{"compound": "CaAg3 intermetallic", "space_group": "No. 166", "method": "r²SCAN", "atomic volume [Å^3/atom]": 21.3}
{"compound": "Mg3HgCl8", "space_group": "R-3m", "method": "r²SCAN+rVV10 shifted to the HSE06 gap", "photon energy hν at the 1 per micron onset of direct absorption [eV]": 4.45, "computed absorption onset energy minus bandgap [eV]": 0.67, "photon energy hν at the 10 per micron onset of direct absorption [eV]": 5.30, "direct-transition absorption coefficient α(589 nm) [per μm]": 0.00, "theoretical maximum power conversion efficiency of a 0.5 μm thick solar cell from direct absorption [%]": 0.0}
{"compound": "ordered Na0.5Li0.5AgCl3", "space_group": "No. 15", "method": "r²SCAN+rVV10", "computed bandgap energy [eV]": 0.00}
{"compound": "InVO4 (indium orthovanadate)", "space_group": "No. 141", "method": "r²SCAN", "magnitude of the V quadrupole coupling constant [MHz]": 1.50, "highest-frequency V NQR line [MHz]": 0.322, "principal EFG component Vzz at the O site [×10²¹ V/m²]": 4.81, "electric field gradient asymmetry η at the oxygen nucleus": 0.57, "magnitude of the O quadrupole coupling constant [MHz]": 2.98, "highest-frequency O NQR line [MHz]": 0.845}